VSI [P2₁/m]
functional: r2SCAN+rVV10
field gradient Vzz (V): -4.32 ×10²¹ V/m²
field gradient's asymmetry (V): 0.31
quadrupole coupling size (V): 5.44 MHz
highest NQR line (V): 1.15 MHz
field gradient Vzz (S): -2.67 ×10²¹ V/m²
field gradient's asymmetry (S): 0.11

Ti₄FeCo₅ intermetallic [P4/mmm]
functional: r²SCAN
colour CIELAB (L*): 77
colour CIELAB (a*): 3
colour CIELAB (b*): -2
colour CIELAB (C*): 3